Calculated properties

VASP (HSE06 single points, Freysoldt) run on threefold F beside Si in HfO2 at Δμ(O) = −3 eV finished: depth of the first electron = 0.872 eV, optical depth of the first electron = 2.93 eV, binding energy = 0.433 eV
Our DFT code (r²SCAN, Freysoldt) run on fourfold-coordinated vacancy adjacent to Sc and Mg in Y2O3 at Δμ(O) = −2 eV finished: depth of the first electron = 1.60 eV, correlation energy U = 0.899 eV
Our DFT code (r²SCAN, Freysoldt) run on fourfold vacancy in ZrO2 at Δμ(O) = −2 eV finished: depth of the first electron = 1.62 eV, relaxation energy of the first electron = 1.15 eV, optical depth of the first electron = 2.77 eV, correlation energy U = 0.372 eV, binding energy = 0.000 eV